Computed values

formula; space group; theory; optical reflectivity R at 450 nm [%]; optical reflectivity R at 550 nm [%]; optical reflectivity R at 633 nm [%]; optical reflectivity R at 650 nm [%]
hexagonal Ti₅Co; P6₃/mmc; r²SCAN; 54; 54; 57; 58
AlB2-type YbSi₂; -; r²SCAN; 55; 70; 73; 71
La3Ru2B2N3; I4/mmm; r²SCAN; 35; 42; 50; 51
tetragonal YMg₄Rh₂; P4₂/mnm; r²SCAN; 59; 61; 65; 65
monoclinic Ca₂Rh₂As; C2/c; r²SCAN; 45; 50; 54; 54
Sr2Au3; R-3m; r²SCAN; 35; 46; 71; 72
La3B2N3; P2/m; r²SCAN; 27; 33; 34; 35
hexagonal Pd₆Ge₂P; P6̄2m; r²SCAN; 53; 60; 59; 58
tetragonal Y₄CuZn₃; P4/mmm; r²SCAN; 45; 47; 48; 48
hexagonal Sc₃AuAl₃Sn₂; P6̄2m; r²SCAN; 48; 48; 54; 55
rhombohedral Sc₄Ni₂CuAg; R3̄m; r²SCAN; 36; 41; 37; 37
tetragonal Tl₂CuAuSe₄; I4̄; r2SCAN+rVV10; 22; 30; 34; 35